Relaxed structures from a DFT study of the reaction GeH4(g) → GeH3* + H* (dissociative adsorption; GeH3 goes to the N atom and H to the In atom) at two bonded surface atoms (bare In and bare N) on clean InN(11-20)

They can include metastable forms and reference structures, such as a clean host or a free molecule. Learned potentials proposed many of the starting structures, and made any amorphous part.

A slab (GeH20In40N40), relaxed in r2SCAN+rVV10 with the first 32 atoms held:
101
Lattice="12.2549 0 0 0 11.4112 0 0 0 25" pbc="T T F"
H 4.277 2.294 6
H 10.405 2.294 6
H 1.85 5.147 6
H 7.978 5.147 6
H 4.277 8 6
H 10.405 8 6
H 1.85 10.852 6
H 7.978 10.852 6
H 1.5 2.487 6.607
H 7.627 2.487 6.607
H 4.628 5.34 6.607
H 10.755 5.34 6.607
H 1.5 8.193 6.607
H 7.627 8.193 6.607
H 4.628 11.046 6.607
H 10.755 11.046 6.607
In 1.021 0 7.436
In 7.149 0 7.436
N 1.021 2.165 7.436
N 7.149 2.165 7.436
In 5.106 2.853 7.436
In 11.234 2.853 7.436
N 5.106 5.018 7.436
N 11.234 5.018 7.436
In 1.021 5.706 7.436
In 7.149 5.706 7.436
N 1.021 7.87 7.436
N 7.149 7.87 7.436
In 5.106 8.558 7.436
In 11.234 8.558 7.436
N 5.106 10.723 7.436
N 11.234 10.723 7.436
In 4.056 0.038 9.195
In 10.184 0.039 9.195
N 4.112 2.2 9.23
N 10.241 2.201 9.231
In 2.07 2.891 9.196
In 8.199 2.891 9.195
N 2.016 5.054 9.229
N 8.142 5.054 9.23
In 4.057 5.743 9.196
In 10.184 5.743 9.196
N 4.113 7.906 9.23
N 10.241 7.906 9.23
In 2.071 8.596 9.195
In 8.199 8.595 9.195
N 2.014 10.759 9.231
N 8.143 10.758 9.23
In 1.002 0.047 10.977
In 7.129 0.044 10.975
N 1.046 2.214 10.969
N 7.171 2.211 10.968
In 5.123 2.898 10.977
In 11.253 2.899 10.98
N 5.083 5.065 10.967
N 11.212 5.067 10.967
In 1.005 5.751 10.978
In 7.131 5.751 10.98
N 1.047 7.919 10.968
N 7.174 7.919 10.968
In 5.126 8.603 10.977
In 11.253 8.604 10.977
N 5.08 10.771 10.967
N 11.209 10.772 10.968
In 4.063 0.037 12.786
In 10.192 0.041 12.785
N 4.09 2.198 12.76
N 10.22 2.202 12.76
In 2.058 2.893 12.79
In 8.19 2.892 12.78
N 2.041 5.054 12.76
N 8.165 5.051 12.755
In 4.073 5.744 12.789
In 10.196 5.744 12.785
N 4.093 7.905 12.759
N 10.22 7.906 12.759
In 2.065 8.599 12.786
In 8.19 8.593 12.787
N 2.034 10.759 12.761
N 8.163 10.756 12.757
In 0.839 0.173 14.333
In 6.964 0.165 14.325
In 5.284 3.026 14.327
In 0.842 5.883 14.325
In 5.292 8.721 14.331
In 11.415 8.733 14.331
In 11.403 3.02 14.35
In 6.994 5.866 14.358
N 5.077 5.065 14.546
N 11.2 5.07 14.548
N 1.065 7.923 14.549
N 5.064 10.762 14.547
N 1.057 2.213 14.551
N 7.188 2.205 14.55
N 7.196 7.914 14.553
N 11.189 10.773 14.551
H 8.316 4.726 15.884
H 9.714 2.654 15.986
Ge 8.9 3.656 16.821
H 7.785 2.928 17.548
H 9.844 4.363 17.786

A slab (GeH20In40N40), relaxed in r2SCAN+rVV10 with the first 32 atoms held:
101
Lattice="12.2549 0 0 0 11.4112 0 0 0 25" pbc="T T F"
H 4.277 2.294 6
H 10.405 2.294 6
H 1.85 5.147 6
H 7.978 5.147 6
H 4.277 8 6
H 10.405 8 6
H 1.85 10.852 6
H 7.978 10.852 6
H 1.5 2.487 6.607
H 7.627 2.487 6.607
H 4.628 5.34 6.607
H 10.755 5.34 6.607
H 1.5 8.193 6.607
H 7.627 8.193 6.607
H 4.628 11.046 6.607
H 10.755 11.046 6.607
In 1.021 0 7.436
In 7.149 0 7.436
N 1.021 2.165 7.436
N 7.149 2.165 7.436
In 5.106 2.853 7.436
In 11.234 2.853 7.436
N 5.106 5.018 7.436
N 11.234 5.018 7.436
In 1.021 5.706 7.436
In 7.149 5.706 7.436
N 1.021 7.87 7.436
N 7.149 7.87 7.436
In 5.106 8.558 7.436
In 11.234 8.558 7.436
N 5.106 10.723 7.436
N 11.234 10.723 7.436
In 4.056 0.038 9.195
In 10.184 0.038 9.195
N 4.113 2.201 9.231
N 10.24 2.201 9.23
In 2.072 2.891 9.195
In 8.198 2.892 9.195
N 2.015 5.053 9.23
N 8.141 5.054 9.23
In 4.057 5.743 9.196
In 10.183 5.743 9.196
N 4.112 7.906 9.23
N 10.24 7.906 9.23
In 2.071 8.596 9.195
In 8.198 8.596 9.195
N 2.015 10.759 9.23
N 8.143 10.759 9.23
In 1.003 0.045 10.977
In 7.13 0.045 10.976
N 1.048 2.213 10.968
N 7.174 2.212 10.968
In 5.126 2.899 10.978
In 11.255 2.899 10.976
N 5.08 5.066 10.969
N 11.211 5.066 10.968
In 1.005 5.752 10.978
In 7.129 5.751 10.98
N 1.046 7.919 10.968
N 7.173 7.919 10.966
In 5.125 8.603 10.977
In 11.253 8.603 10.977
N 5.081 10.771 10.968
N 11.209 10.771 10.967
In 4.066 0.039 12.787
In 10.192 0.039 12.785
N 4.096 2.199 12.762
N 10.221 2.2 12.758
In 2.068 2.893 12.785
In 8.19 2.893 12.785
N 2.038 5.053 12.761
N 8.163 5.053 12.754
In 4.072 5.744 12.794
In 10.191 5.743 12.785
N 4.092 7.904 12.76
N 10.218 7.904 12.76
In 2.064 8.596 12.786
In 8.186 8.596 12.786
N 2.036 10.757 12.76
N 8.164 10.758 12.757
In 0.842 0.172 14.33
In 6.965 0.169 14.328
In 5.293 3.029 14.332
In 11.419 3.024 14.326
In 0.839 5.876 14.329
In 5.294 8.726 14.328
In 11.413 8.732 14.329
In 6.995 5.87 14.36
N 1.066 2.212 14.548
N 5.076 5.068 14.549
N 1.06 7.916 14.547
N 5.063 10.767 14.549
N 11.193 10.772 14.548
N 7.195 2.207 14.551
N 11.19 5.063 14.554
N 7.195 7.921 14.552
H 8.278 4.908 15.902
Ge 8.054 4.895 17.432
H 7.426 3.56 17.778
H 7.133 6.052 17.78
H 9.425 5.073 18.059
